Simulation summary

We ran PBEsol ΔSCF on r2SCAN+rVV10 geometries on a surface Mg atom (bonded to 5 O, and to O of the adsorbate; 0.1 Å above the adsorbate-free surface's top heavy atom; one of 2 alike) beside intact adsorbed CO2 on clean (100) surface of MgO (areal coverage of 0.71 per square nanometer) and found that its core-level Mg 2p3/2 binding-energy shift (relative to the substrate's own line) is 0.79 eV.